1. hexagonal HfO₄Si (P-6m2, no. 187), (0001) in-plane biaxial strain of -4.5%: GGA-PBEsol (0001) out-of-plane strain 5.377 %